Calculated properties

KPbOF (P4/nmm) by HSE06+D3 => total magnetic moment per atom 0.00 μ_B/atom